Calculated properties

## amorphous In2O3, In atom (bonded to 5 O; 3.02 Å from the defect) at an O vacancy (charge +2; the missing O was bonded to 4 In; nearest metals In at 2.1 Å, In at 2.1 Å, In at 2.6 Å, In at 3.0 Å and In at 3.5 Å)
DFT-r2SCAN results
remark: such values missed their lab check, which had only other elements; a learned potential made the glass
¹¹⁵In quadrupole coupling C_Q (eQV_zz/h): -371 MHz
electric-field-gradient (EFG) asymmetry η: 0.41

## MoCl$_{4}$ + H$_{2}$O$_{2}$ → Mo(OOH)Cl$_{3}$ + HCl (gas-phase protonolysis)
transition-state theory with Eckart tunneling on PW6B95-D3(BJ)//ωB97X-D3(BJ) results
remark: the same calculation in ωB97M-V missed its lab check on rates
log₁₀ of the rate coefficient in cm³ molecule⁻¹ s⁻¹ at 100 °C in the high-pressure limit: -15.9
log₁₀ of the rate coefficient in cm³ molecule⁻¹ s⁻¹ at 200 °C in the high-pressure limit: -15.5
log₁₀ of the rate coefficient in cm³ molecule⁻¹ s⁻¹ at 300 °C in the high-pressure limit: -15.2
log₁₀ of the rate coefficient in cm³ molecule⁻¹ s⁻¹ at 400 °C in the high-pressure limit: -14.9

## gas-phase dissociative ionization e⁻ + IrCp(PH3) → Ir(PH3)⁺ + Cp + 2 e⁻
CCSD(T)//ωB97X-D3(BJ) results
remark: not checked against measurements
thermochemical threshold at 0 K: 10.75 eV

## the aqueous cleavage of the Si-N bond of Si(NH2)F2-N(SiH3)2 (a cluster model of silicon nitride) by F⁻ with NH4⁺, 3 further explicit waters, etchant at 1 mol/L, its parts already together, associative path
r²SCAN-D4/SMD//B3LYP-D4 results
remark: this method missed its lab check; the change with temperature is unreliable; probably overstates the barrier, as another protonated group would leave first; counts from a minimum that may not be reached; ωB97M-V's Si-N barriers are far below those from measured etch rates
lg(k/s⁻¹) per bond from Eyring theory at 80 °C and c(preassociated etchant) = 1 mol/L: 5.7

## gaseous SiCl2(NHtBu), name: (tert-butylamido)dichlorosilicon
binary-encounter-Bethe (BEB) theory on G0W0 levels//ωB97X-D3(BJ) results
remark: not checked against measurements
electron-impact total ionization cross section (TICS) at 10 eV: 0.220 Å²
electron-impact total ionization cross section (TICS) at 12 eV: 0.740 Å²
electron-impact total ionization cross section (TICS) at 15 eV: 3.23 Å²
electron-impact total ionization cross section (TICS) at 20 eV: 8.78 Å²
electron-impact total ionization cross section (TICS) at 30 eV: 16.6 Å²
electron-impact total ionization cross section (TICS) at 50 eV: 22.7 Å²

## amorphous phase of Si$_{4}$O$_{5}$N$_{2}$, reaction Si-O + HCl → Si-Cl + H-O of one molecule with one Si-O bond, attack on Si bonded to 3 O and 1 N, cleaving one typical 1.64 Å bond to O that bridges 2 Si at 117°
PBE0-D3(BJ) on r²SCAN+rVV10 geometries results
remark: a learned potential made the glass
calculated zone-center band gap of the bare supercell before adding the molecule: 5.80 eV
calculated supercell band gap at Γ with the unreacted molecule nearby: 5.80 eV
calculated E$_{LUMO}$ − E$_{HOMO}$ at Γ for the TS cell: 5.78 eV
calculated E$_{g}$ (supercell, Γ, product state): 5.93 eV

## trimolybdenum silicide (Mo$_{3}$Si) (Pm$\bar{3}$n), tantalum in an interstitial position
optB86b-vdW on r²SCAN geometries results
remark: not checked against measurements; it pushes an atom of Mo off its site
solution energy of Ta relative to bulk Ta: 6.86 eV

## CH$_{3}$N(CH$_{3}$)CH$_{2}$CHCH$_{2}$ adsorbed on Al/Cu-terminated θ-CuAl$_{2}$ (101) slab
detailed balance with unit sticking on optB88-vdW//rev-vdW-DF2 results
remark: the same calculation in rev-vdW-DF2 missed its lab check on binding energies
log10(k$_{d}$/s⁻¹) for desorption at 200 °C: 3.8
log10(k$_{d}$/s⁻¹) for desorption at 300 °C: 6.4
log10(k$_{d}$/s⁻¹) for desorption at 400 °C: 8.3

## SiO$_{2}$(101) surface (α-cristobalite) bearing 4.9 OH/nm² as single silanols, reaction O-Mn(C5H5)* + H2O + H2O → O-Mn(OH)* + CpH + H2O (co-reactant's ligand exchange; following O-H* + MnCp2 → O-Mn(C5H5)* + CpH; the grafted Mn is bonded to one O and one OH of the surface), surface supercell of 1.63 nm²
ωB97M-V//r²SCAN+rVV10 results
remark: not checked against measurements; the reference surface isn't in its lowest form; the reference surface relaxed to a lower form
coadsorption energy of the two molecules prior to reaction (negative when bound): -1.67 eV

## polar orthorhombic (Pca21) Hf0.75Zr0.25O2 with Ge on 6.25% of the cation sites, stress-free, one quasi-random Hf23Zr7Ge2O64 cell
DFT-r2SCAN results
remark: not checked against measurements
lattice parameter a: 5.295 Å
unit-cell dimension along the b axis: 5.018 Å
c lattice parameter: 5.055 Å

## Al(CH$_{3}$)$_{3}$_ad → Al(CH$_{3}$)$_{2}$_ad + CH$_{3}$_ad on F-precovered RuAl(100) (Al-term., 14.9 F_ad/nm²), A = 1.07 nm²
r²SCAN+rVV10//rev-vdW-DF2 results
remark: the same calculation in rev-vdW-DF2 missed its lab check on clean surfaces' barriers; the surface itself rearranges; any barrier to entering the layer is left out
apparent activation barrier, referenced to the gas-phase reactant: -0.37 eV

## tetragonal germanium(IV) oxide, vanadium replacing germanium, minimum-energy configuration at every charge state
DFT-r2SCAN results
remark: the supercell may bias an open shell's anisotropy; not checked against measurements
slope of defect formation energy vs. (001) biaxial tensile strain, charge state -1, Fermi level at VBM: -55 meV/%
dE^f/dε under [100] uniaxial tension, charge state -1, E$_{F}$ = E$_{V}$: -15 meV/%

## a shorted capacitor of polar (Pca21) Hf0.5Zr0.5O2 (001) between N-ended TiN(111) electrodes, 8 cation planes thick, ordered alloy, rock-salt TiN strained to fit the film, abrupt single-domain model, polarization counted from cubic fluorite, with 1/2 O added for each outermost cation at its top interface, polarized away from the top interface
r²SCAN+rVV10 results
remark: not checked against measurements
average out-of-plane polar cation–anion displacement in the bulk: 0.29 Å

## N$_{2}$H$_{4}$* → NH$_{2}$NH* + H* on Rh(111) precovered with 1.3 hfac nm⁻², 1.57 nm² cell, hfac: hexafluoroacetylacetonate
harmonic transition-state theory on optB88-vdW//rev-vdW-DF2 results
remark: the same calculation in rev-vdW-DF2 missed its lab check on clean surfaces' barriers
log10 of the forward rate constant in s⁻¹ at 200 °C: 3.6
log10 of the forward rate constant in s⁻¹ at 300 °C: 5.3
log10 of the forward rate constant in s⁻¹ at 400 °C: 6.5
log10(k$_{rev}$/s⁻¹) at 300 °C, per site at unit coverages: 3.6

## ruthenium monosilicide (RuSi) (Pm$\bar{3}$m), helium trapped by the silicon vacancy
DFT-r2SCAN results
remark: not checked against measurements
base-10 logarithm of the number of vacancies per host atom needed to bind half of the helium atoms at 100 °C: -61.1
base-10 logarithm of the number of vacancies per host atom needed to bind half of the helium atoms at 400 °C: -33.7
base-10 logarithm of the number of vacancies per host atom needed to bind half of the helium atoms at 800 °C: -21.0

## freestanding (011)-oriented HfO$_{2}$ thin film 8 cation layers thick, cut from the ferroelectric orthorhombic Pca2_1 phase, c as the polar axis, unpassivated
r²SCAN+rVV10 results
remark: not checked against measurements; it may have no barrier to the lower form; only metastable
projection of the mid-slab polar displacement onto its bulk direction, normalized by the bulk magnitude: 50 %
absolute in-plane polar displacement of the cations with respect to the anions at mid-film: 0.151 Å
polar shift of the cation sublattice against the anion sublattice at the slab center, toward the positive face: 0.053 Å